First-principles data

- PaBr4 (space group I4_1/amd, tetragonal): r2SCANh+D4 magnetic moment 0.20 μB/atom
- MoSn3S8 (space group R-3m, rhombohedral): PBE (remark: not the ground state; without LO-TO splitting) ω_max(Γ) 311 cm^-1